the reaction Ni(acac)2* → Ni(acac)* + acac* on Ni/Si-terminated NiSi(111) precovered with 1.3 acac per nm², 1.54 nm² cell, acac: acetylacetonate | RPBE//rev-vdW-DF2 (remark: the saddle has no imaginary mode on a rigid slab; DFT didn't follow the whole path) | transition-state energy referenced to the vapour-phase reactant 0.95 eV
Si<sub>2</sub>H<sub>6</sub>(ads) → 2 SiH<sub>3</sub>(ads) on Mo(110) with 10.7 preadsorbed F atoms per nm², 1.12 nm² surface supercell | optB88-vdW//rev-vdW-DF2 (remark: the same calculation in rev-vdW-DF2 missed its lab check on clean surfaces' barriers; the layer has a lower arrangement that the search missed; any barrier to entering the layer is left out; only an estimate, as no saddle converged; further bonds break past the saddle) | transition-state energy referenced to the vapour-phase reactant -0.12 eV
breakup of surface-bound SiCl<sub>3</sub>N(CH<sub>3</sub>)<sub>2</sub> into surface-bound SiCl<sub>2</sub>N(CH<sub>3</sub>)<sub>2</sub> and Cl fragments on (021)-oriented, Si-terminated C49 TiSi<sub>2</sub> (crystal axes chosen so that a < c < b) | RPBE//rev-vdW-DF2 | transition-state energy referenced to the vapour-phase reactant 1.42 eV
H<sub>2</sub>O* → OH* + H* on Ir(111) precovered with 13.6 F/nm², 1.03 nm² surface supercell | rev-vdW-DF2 (remark: this method missed its lab check on clean surfaces' barriers; any barrier to entering the layer is left out) | transition-state energy referenced to the vapour-phase reactant -0.07 eV
the reaction SiH3N(C(CH3)(NCH3))(CH3)* → Me-amd* + SiH3* on Si-terminated NiSi2(111), Me-amd: N,N'-dimethylacetamidinate | RPBE//rev-vdW-DF2 (remark: it probably has a faster way to split) | transition-state energy referenced to the vapour-phase reactant 0.75 eV
MoO<sub>2</sub>Cl<sub>2</sub>(a) → MoOCl<sub>2</sub>(a) + O(a) on Si-terminated t-MoSi<sub>2</sub>(112) predosed to a coverage of 8.1 Cl atoms/nm², 1.24 nm² surface supercell | RPBE//rev-vdW-DF2 (remark: the layer has a lower arrangement that the search missed; the surface itself rearranges; the layer rearranges into a higher form than its reference, and a lower one may exist; may include a further rebuilding of the surface) | transition-state energy referenced to the vapour-phase reactant 2.08 eV | transition-state destabilisation relative to the clean surface, both energies referenced to the gas (positive = less stable) 2.96 eV
I abstraction from SiI<sub>3</sub>N(C(CH<sub>3</sub>)(NCH<sub>3</sub>))(CH<sub>3</sub>)* by the Si-terminated CoSi<sub>2</sub>(111) surface to give SiI<sub>2</sub>N(C(CH<sub>3</sub>)(NCH<sub>3</sub>))(CH<sub>3</sub>)* and I* | rev-vdW-DF2 (remark: this method missed its lab check) | transition-state energy referenced to the vapour-phase reactant -0.52 eV
the reaction Ru(EtCp)(dmpd)* → Ru(EtCp)* + dmpd* on Ru(0001) precovered with 5.0 H per nm², 1.59 nm² cell, dmpd: 2,4-dimethylpentadienyl | rev-vdW-DF2 (remark: this method missed its lab check on clean surfaces' barriers; the search may have missed a lower arrangement of the layer; any barrier to entering the layer is left out; DFT didn't follow the whole path) | transition-state energy referenced to the vapour-phase reactant -0.73 eV